Simulation summary

C-site vacancy close to the SiO₂/4H-SiC interface, model 3 with SiO₂ on both polar faces, site bound to 4 Si in 4H-SiC, 1.2 Å from interface 1, where its (0001) silicon face meets SiO₂; r2SCAN (remark: one site in one model; shallow levels aren't counted; the defect moves or rebonds away from this site); stable charge with the Fermi level at the VBM of 4H-SiC 2 e; stable charge with the Fermi level at the CBM of 4H-SiC -2 e